We ran r²SCAN on ZnTe:Na (F-43m, N_Na = 5.6×10²⁰ cm⁻³, 3.12% of Zn sites) (non-SOC calculation, ordered array of charge-neutral dopants, undoped r2SCAN+rVV10 cell parameters) (remark: not checked against measurements) and found that its free holes per dopant is 1. When gaseous AlCl(NiPr2) (name: chloro(diisopropylamido)aluminium) is calculated with CCSD(T)//ωB97X-D3(BJ) (remark: not checked against measurements), the vertical IE is 7.77 eV, the adiabatic ionization potential is 6.25 eV, the VEA is 1.27 eV, the adiabatic electron affinity EA_ad is 1.77 eV and the vertical photodetachment energy of the anion is 2.21 eV. We ran r²SCAN on a Zn atom (bonded to 4 O at 1.89 to 2.03 Å) in amorphous ternary oxide containing gallium and zinc in a mole ratio of 1 to 5 (quenched sample no. 3, free of defects) (remark: such values missed their lab check; a learned potential made the glass; the sign means little, as η is near 1) and found that its C_Q(⁶⁷Zn) is 15.3 MHz and its quadrupolar asymmetry parameter η_Q is 0.91. When a nitrogen interstitial defect (Nᵢ) in ordered Hf₀.₅Zr₀.₅O₂ (space group Pc) (net magnetization 0 μB (q = +1), 1 μB (q = 0)) is calculated with HSE06, the ΔQ in the one-dimensional configuration coordinate diagram (+1/0) is 4.91 amu^½ Å and the largest atom displacement on changing charge state, +1/0 is 0.65 Å. We ran optB88-vdW//rev-vdW-DF2 on N(CH₃)₂(ads) → CH₃NCH₂(ads) + H(ads) on NbSi₂(10-12) (Si termination, N precoverage 5.9 nm⁻²) (1.53 nm² surface supercell) (remark: the same calculation in rev-vdW-DF2 missed its lab check on clean surfaces' barriers; the layer has a lower arrangement that the search missed; the surface itself rearranges; the barrier may be too low, as DFT didn't follow the whole path) and found that its transition-state destabilization relative to the clean surface, both energies referenced to the gas (positive = less stable) is -0.23 eV. When an ordered monolayer of the thiol C11H25NS (R-SH → RS* + ½ H2, R = 11-aminoundecyl) on pristine Ir(111) (molecules packed at 4.49 per nm², 2 to a cell) is calculated with optB88-vdW on rev-vdW-DF2 geometries (remark: this kind of calculation missed its lab check; such changes were mostly too negative; noisy by about 0.05 eV), the coating-induced work function change is -2.30 eV. When aniline adsorbed on TiN(111), with a full layer of F in the places of the next N (non-dissociative adsorption, θ = 1.08 nm⁻²) is calculated with r²SCAN+rVV10 (remark: an idealized termination), the surface distortion energy is 0.02 eV, the distortion energy of the adsorbate, E_dist,ads is 0.00 eV, the interaction energy between the deformed adsorbate and the deformed surface is -0.60 eV and the nonlocal dispersion contribution to the adsorption energy is -0.42 eV. We ran binary-encounter-Bethe (BEB) theory on G0W0 levels//ωB97X-D3(BJ) on gaseous MgI(OH) (name: hydroxoiodomagnesium) (remark: not checked against measurements) and found that its Maxwellian EII rate coefficient at kT_e = 2 eV is 5.2e-16 m³/s, its Maxwellian EII rate coefficient at kT_e = 3 eV is 3.8e-15 m³/s, its Maxwellian EII rate coefficient at kT_e = 5 eV is 2.1e-14 m³/s and its Maxwellian EII rate coefficient at kT_e = 10 eV is 9.2e-14 m³/s. We ran ωB97X-D3(BJ) on the transition state of the gas-phase protolysis Pt(MeCp)(CH3)3 + HBr → Pt(CH3)3Br + MeCpH (singlet path; MeCpH: 1-methylcyclopentadiene) and found that its length of the breaking Pt–C bond is 2.39 Å, its breaking-bond Pt-C MBO is 0.95, its length of the breaking H–Br bond is 2.01 Å, its breaking-bond H-Br MBO is 0.38, its incipient Pt–Br bond distance is 3.77 Å and its Mayer bond order between the bond-forming Pt and Br atoms is 0.09. When gaseous GeO(OH) (name: hydroxooxogermanium) is calculated with binary-encounter-Bethe (BEB) theory on G0W0 levels//ωB97X-D3(BJ) (remark: not checked against measurements), the electron kinetic energy at the ionisation cross-section peak (E_peak) is 82 eV. We ran DD-r²SCAN on a complex of a missing silicon atom and a nitrogen-on-carbon substitution (VSi–NC) in 4H-carborundum (hk pair with h on the C sublattice and k on the Si sublattice, net magnetic moment 1 μB when the charge is 0 and 2 μB when it is -1) (remark: may be a broken-symmetry spin state; such barriers missed their lab check, and real ones can be far lower) and found that its Marcus barrier for conduction-band electron capture by the 0 charge state is 2.10 eV, its classical hole-capture energy barrier from the crossing of the configuration-coordinate curves, initial charge -1 is 1.54 eV and its activation barrier for capture of a hole at charge -1, Marcus model is 1.64 eV. When a surface Pd atom (bonded to 9 Pd, and to C of the adsorbate; 0.2 Å above the adsorbate-free surface's top heavy atom; one of 2 alike) beside reacted GaMe3 (split into CH3Ga (on Pd) and 2 × CH3 (on Pd)) on pristine Pd(111) (surface coverage 0.95 nm⁻²) is calculated with PBEsol ΔSCF on r²SCAN+rVV10 geometries (remark: its lab check passed, but had no case like this; other products may be lower), the binding energy of the Pd 3d5/2 photoemission line (zero at the Fermi level, calibrated using one measured line) is 335.74 eV and the Pd 3d5/2 BE shift from the substrate signal is 0.66 eV. We ran transition-state theory with Eckart tunneling on PBE0-D3(BJ)//ωB97X-D3(BJ) on the gas-phase oxidative addition of CH₃OH to Ir(CH₂CHCH₂)(CO)₃ to form IrH(CH₂CHCH₂)(CH₃O)(CO)₃ (remark: the same calculation in ωB97M-V missed its lab check on rates; may be far slower at low pressure) and found that its log10 k at 100 °C (high-pressure limit, k in cm³ molecule⁻¹ s⁻¹) is -40.7, its log10 k at 200 °C (high-pressure limit, k in cm³ molecule⁻¹ s⁻¹) is -35.2, its log10 k at 300 °C (high-pressure limit, k in cm³ molecule⁻¹ s⁻¹) is -31.5 and its log10 k at 400 °C (high-pressure limit, k in cm³ molecule⁻¹ s⁻¹) is -28.9. When Hf₀.₅Zr₀.₅O₂ (polar orthorhombic, No. 29) doped with Y on 3.12% of cation sites and F on 1.56% of anion sites (fully relaxed, one Zr₁₆Hf₁₅YO₆₃F special quasirandom structure (SQS), single-domain, x_1 along the long axis and x_3 along P, with P referenced to fluorite) is calculated with PBEsol (remark: not checked against measurements), the elastic stiffness coefficient c44 (Voigt notation) is 85 GPa, the elastic stiffness coefficient c55 (Voigt notation) is 86 GPa and the elastic stiffness coefficient c66 (Voigt notation) is 123 GPa. When an In atom (bonded to 6 O; 3.68 Å from the defect) at an O vacancy (charge 0; the missing O was bonded to 2 In and 1 Ga; nearest metals In at 1.6 Å, Ga at 1.6 Å, In at 2.3 Å, In at 3.2 Å and Ga at 3.5 Å) in amorphous In-Ga oxide (In:Ga = 3:1) is calculated with LAK on r²SCAN geometries (remark: such values missed their lab check, which had only other elements; a learned potential made the glass), the ¹¹⁵In quadrupolar coupling constant C_Q is -360 MHz. When the reaction P(SiH3)3(g) → P(SiH3)2* + SiH3* (dissociative adsorption; P(SiH3)2 goes to the Si adatom and SiH3 to the Si rest atom) at an adatom and the nearest rest atom (bare Si and bare Si) on clean Si(111) 2×2 surface with Si adatoms (surface cell area 1.54 nm²) is calculated with transition-state theory on rev-vdW-DF2//r²SCAN+rVV10 (remark: r2SCAN+rVV10 missed its lab check on barriers; a spin crossing wasn't calculated; the surface has already gained unpaired spins), the log10 k (s⁻¹) for barrier crossing from the adsorbed state, 400 °C is 10.9, the log10 k (s⁻¹) for barrier crossing from the adsorbed state, 600 °C is 11.1, the log10 k (s⁻¹) for barrier crossing from the adsorbed state, 800 °C is 11.3 and the log10 k (s⁻¹) for barrier crossing from the adsorbed state, 1000 °C is 11.4. We ran r²SCAN with HSE06 band edges on interstitial Au in MgZn7Se8 (space group F-43m) (an ordered alloy) (remark: a lower state may be missing; a charge may not be stable) and found that its minimum stable charge state is -1 e. We ran r²SCAN with HSE06 band edges on Ca on B's site in Al7BN8 (space group Cm) (an ordered alloy, in the growth that favours it most, with chemical potentials relative to the elements of -1.53 eV for Ca and -1.72 eV for B) (remark: the host itself is unstable; the chemical potentials are unsure; not converged with the cell's size; not checked against measurements) and found that its E_f(q = -1, E_F = E_VBM) is 1.53 eV and its midgap formation energy is -1.01 eV. When the antipolar Pbca phase of ZrO₂ with Er substituted on 6.25% of the cation sites and 1.56% of the O sites vacant for charge compensation (on a (111) polar-phase template at +2% epitaxial strain, in its own energetically favored orientation, one Zr₃₀Er₂O₆₃ quasirandom configuration) is calculated with r²SCAN+rVV10 (remark: not checked against measurements), the shortest cell edge in the pseudocubic setting is 5.098 Å, the intermediate pseudocubic lattice parameter is 5.151 Å and the max(a_pc, b_pc, c_pc) is 5.306 Å. When an ordered monolayer of the silanetriol C6H7F9O3Si (O-H* + R-Si(OH)3 → O-Si(OH)2R* + H2O, R = 1H,1H,2H,2H-perfluorohexyl) on hydroxylated α-Al₂O₃(0001) (15.3 bridging OH/nm²) is calculated with BEEF-vdW on rev-vdW-DF2 geometries (remark: not checked against measurements; the silanes aren't cross-linked; a small difference, which magnifies errors), the differential reaction energy per molecule from 2.56 to 3.41 molecules/nm² (negative = favorable) is -0.5 eV. We ran DD-r²SCAN on a complex of a missing gallium atom and a sulfur-on-nitrogen substitution (VGa–SN) in wurtzite gallium mononitride (total magnetization (μB): 3 for q = +1, 2 for q = 0, metastable minimum for q = 0) (remark: the spin is unsure) and found that its E(0/+) - E_VBM is 1.46 eV and its E_CBM - E(0/+) is 2.23 eV. When CH2 adsorbed on Si-terminated IrSi(011) (axes b < a < c) precovered with 7.6 Si per nm² (1.57 nm² cell) is calculated with rev-vdW-DF2, the sum of net atomic Bader charges over the adsorbate is -1.25 e, the Δφ on adsorption is -0.25 eV and the top harmonic vibrational frequency of the adsorbed species is 2973 cm⁻¹. We ran transition-state theory on r²SCAN+rVV10 on a single Ag adatom at an A step (with a square microfacet) of Au(111) (remark: this method missed its lab check on barriers; the prefactor is assumed, and may be tenfold off) and found that its step-edge exchange rate per path for adatom descent at 25 °C is 4.1e+07 s⁻¹, its step-edge exchange rate per path for adatom descent at 100 °C is 3.3e+08 s⁻¹, its step-edge exchange rate per path for adatom descent at 250 °C is 3.5e+09 s⁻¹ and its step-edge exchange rate per path for adatom descent at 400 °C is 1.3e+10 s⁻¹. When a polar o-phase (Pca21) HfO₂ (100) film with 6 layers of metal ions and vacuum on both sides (polarization ∥ c, clean 1 × 2 supercell (51 Å²), 1 Ce in place of Hf, middle layers) is calculated with r²SCAN+rVV10 (remark: not checked against measurements), the average effective coordination number (ECN) of cerium atoms is 6.6, the mean Ce bond distance is 2.256 Å, the avg. Ce partial charge (Bader) is 2.39 e and the mean change in the vectors of bonds distant from the dopant sites is 0.02 Å. When gaseous Cu(nacnac)(CO) (name: carbonyl(N,N'-dimethyl-2,4-pentanediiminato)copper) is calculated with binary-encounter-Bethe (BEB) theory on G0W0 levels//ωB97X-D3(BJ) (remark: not checked against measurements), the Maxwellian EII rate coefficient at kT_e = 2 eV is 1.4e-15 m³/s, the Maxwellian EII rate coefficient at kT_e = 3 eV is 8e-15 m³/s, the Maxwellian EII rate coefficient at kT_e = 5 eV is 4.2e-14 m³/s and the Maxwellian EII rate coefficient at kT_e = 10 eV is 2e-13 m³/s. We ran r²SCAN on an O atom (bonded to 2 In, 1 Ga and 1 Zn; 3.32 Å from the defect) at interstitial H (charge -1; as a hydroxyl; nearest metals In at 2.3 Å, Ga at 2.5 Å, Ga at 2.6 Å, Ga at 2.7 Å and Zn at 3.0 Å) in amorphous In-Ga-Zn-O (In:Ga:Zn = 2:3:1) (remark: not checked against measurements; a learned potential made the glass; metals trap two of the electrons, and in HSE06 such forms are almost never as stable as charge +1; includes a lasting rearrangement of the glass; without the cell's charged background, about 0.2 eV higher per unit of positive charge; with the core hole its sign may differ) and found that its O 1s binding energy shift without final-state effects, relative to the O average in the defect-free film is 0.16 eV and its O 1s BE shift (initial state only, same atom, defective minus pristine) is -0.07 eV. When H₃O⁺-mediated Si–C bond hydrolysis in Si(OH)₃–CH₃ (low-k SiCOH cluster model) in aqueous solution (dissociative mechanism, 4 additional explicit waters, etchant concentration 1 mol/L) is calculated with r²SCAN-D4/SMD//B3LYP-D4 (remark: this method missed its lab check; in ωB97M-V/SMD it lies below a neighboring minimum, so is no barrier from that side; probably too high, as the hydronium must stay beside the bond), the free energy of the hydrogen-transfer transition state TS2 with respect to the isolated reactants at 25 °C is 109.1 kJ/mol. When the etch step (*Ge)2(*GeH)Ge(OH) + HBr(g) → (*Ge)2(*GeH)GeBr + H2O(g) (HBr replacing OH) on OH/H-terminated Ge(100)-(2×1) (one of each per dimer, all OH on one side of the row) (at the Ge whose 1.80 Å bond ruptures, initially bound to O at 1.80 Å and to Ge at 2.44, 2.45 and 2.52 Å, lateral cell area 1.28 nm²) is calculated with HSE06-D3(BJ)//r²SCAN+rVV10 with a CCSD(T) cluster correction (remark: not checked against measurements), the ΔE_rxn with reactants and products at infinite separation is -0.83 eV, the relative energy of the adsorbed product state (separated reactants = 0) is -1.37 eV and the desorption energy of the gas-phase product is 0.54 eV. We ran r²SCAN molecular dynamics on the recoil ejection of Cl from the surface of hydroxylated monoclinic HfO2(001), with 7.6 bridging OH per nm², then modified (added HCl: 5.7 per nm²) (kick along the outward normal to the Cl atom, which has no covalent bonds to the surface and is outermost, 1.06 nm² cell at 0 K) (remark: not checked against measurements) and found that its outward E_kin of Cl after escape (estimate for 5.597 eV recoil) is 0.16 eV and its outward E_kin of Cl after escape (estimate for 8.035 eV recoil) is 2.58 eV. When interstitial O near the interface of SiO2 on the polar faces of GaN (5.1 Å into the GaN from interface 2, the N face, (000-1), of GaN against SiO2, bonded to 4 Ga at charge +2, bonded to 3 Ga at charge -2) is calculated with TASK (remark: one site in one model; shallow levels aren't counted; includes a wider rearrangement of the stack; the defect moves or rebonds away from this site), the stable defect charge at E_F − E_V = 0, with E_V that of GaN is 2 e and the q(E_F = E_CBM), GaN is -2 e. When polar orthorhombic (Pca21) ZrO2 with Lu on 6.25% of the cation sites and compensating vacancies on 1.56% of the O sites ((111) film at +2% biaxial strain, one quasi-random Zr30Lu2O63 cell, uniform polarization reversal with oxygen crossing the cation planes, through Pbcm) is calculated with HSE06 on r²SCAN+rVV10 geometries, the calculated band gap E_g (at the transition state) is 4.58 eV. When anatase TiO2 with 1 Pb for Ti and 2 interstitial H in 16 formula units (lowest arrangement found, stress-free, space group C2) is calculated with r²SCAN+rVV10 (remark: not checked against measurements), the smallest unit-cell parameter is 3.765 Å, the median cell edge length is 3.765 Å, the max(a, b, c) is 10.102 Å, the V/f.u. is 35.80 Å³ and the Δr_max from ideal atomic positions is 0.90 Å.